NbTi2Mo2S10 (Cm) by r2SCAN+D3(BJ)-ATM -> mean density of states in a window of roughly ±0.4 eV centred on EF 0.469 states/eV per atom
SrMgPd5P2 (P4/mmm), As substituting for P, 1 in 8 by r2SCAN -> mean density of states in a window of roughly ±0.4 eV centred on EF 0.323 states/eV per atom
Ti5Ru6Al (Immm) by HSE06 -> mean density of states in a window of roughly ±0.4 eV centred on EF 0.226 states/eV per atom
Ni3Cu (P4/mmm, no. 123), Pd_Cu, 1 in 8 by PBEsol -> mean density of states in a window of roughly ±0.4 eV centred on EF 1.306 states/eV per atom, electron spin polarization in an energy window around EF -56.68 %, net spin magnetisation per cell 13.78 Bohr magnetons, maximum spin magnetic moment on a single atom 0.663 Bohr magnetons
AuGa2Se4 (P-42m, no. 111), neutral Vac_Se, 28-atom cell by r2SCAN -> mean density of states in a window of roughly ±0.4 eV centred on EF 0.358 states/eV per atom
ZrPS (C2/m, no. 12), neutral Vac_S, 30-atom cell by PBEsol -> mean density of states in a window of roughly ±0.4 eV centred on EF 0.230 states/eV per atom
Pd3Te4 (C2/m, no. 12) by SG4 -> mean density of states in a window of roughly ±0.4 eV centred on EF 0.516 states/eV per atom
ZrPtAl (P-62c, no. 190) by HSE06 (remark: doubtful: the average over energy may be far from the value at the Fermi level itself, and can even change the other way) -> mean density of states in a window of roughly ±0.4 eV centred on EF 0.317 states/eV per atom
cubic quadruple perovskite LaMn7O12, Sn_Mn (4-fold site), 1 in 14 by OFR2 -> mean density of states in a window of roughly ±0.4 eV centred on EF 0.223 states/eV per atom, electron spin polarization in an energy window around EF 51.48 %, net spin magnetisation per cell 53 Bohr magnetons, maximum spin magnetic moment on a single atom 3.927 Bohr magnetons
ZrSnS2Te2 (P3m1, no. 156), W_Sn (next to 6 Te), 1 in 8 by r2SCAN+rVV10 -> mean density of states in a window of roughly ±0.4 eV centred on EF 0.344 states/eV per atom
Nb3Si2 (P4/mbm), Ga substituting for Nb (4-fold site), 1 in 18 by PBEsol -> mean density of states in a window of roughly ±0.4 eV centred on EF 0.514 states/eV per atom
CaPt4Ag (F-43m, no. 216), neutral H_i, 24-atom cell by HSE06 -> mean density of states in a window of roughly ±0.4 eV centred on EF 0.429 states/eV per atom
MgRhCuSn (F-43m, no. 216), In_Sn, 7.69% In by BEEF-vdW -> mean density of states in a window of roughly ±0.4 eV centred on EF 0.413 states/eV per atom
TiMnTe4 (P-3m1) by HSE06 -> mean density of states in a window of roughly ±0.4 eV centred on EF 0.350 states/eV per atom, electron spin polarization in an energy window around EF 56.94 %, maximum spin magnetic moment on a single atom 3.983 Bohr magnetons
Co2NiAgAl4 (Cmmm, no. 65) by AM05 -> mean density of states in a window of roughly ±0.4 eV centred on EF 0.483 states/eV per atom
TiTe (Pnma), Cl substituting for Te, 1 in 16 by HSE06 -> mean density of states in a window of roughly ±0.4 eV centred on EF 0.414 states/eV per atom
Zr4AuN3 (P6_3/mmc, no. 194), neutral Vac_Zr (6-fold site), 48-atom cell by PBEsol -> mean density of states in a window of roughly ±0.4 eV centred on EF 0.452 states/eV per atom
YZr2N3 (I4/mmm, no. 139), P_N (next to 1 Y and 5 Zr), 1 in 15 by r2SCAN -> mean density of states in a window of roughly ±0.4 eV centred on EF 0.255 states/eV per atom
NiAs-type SnCu (P63/mmc) by HSEsol -> mean density of states in a window of roughly ±0.4 eV centred on EF 0.272 states/eV per atom
RuIr3 (P4/mmm, no. 123) by PBEsol -> mean density of states in a window of roughly ±0.4 eV centred on EF 0.901 states/eV per atom
fluorite-type PtIn2, Ru_Pt, 1 in 8 by MS0 -> mean density of states in a window of roughly ±0.4 eV centred on EF 0.412 states/eV per atom
Cr2GaC MAX phase, Pb_Ga, 1 in 8 by mBEEF -> mean density of states in a window of roughly ±0.4 eV centred on EF 0.672 states/eV per atom, electron spin polarization in an energy window around EF 52.48 %, net spin magnetisation per cell 30.57 Bohr magnetons, maximum spin magnetic moment on a single atom 2.354 Bohr magnetons
Mg3Y3AuCu2 (P31m, no. 157) by HSE06 -> mean density of states in a window of roughly ±0.4 eV centred on EF 0.712 states/eV per atom
RhIn2S4 (Imma), neutral In interstitial, 28-atom cell by WC -> mean density of states in a window of roughly ±0.4 eV centred on EF 0.192 states/eV per atom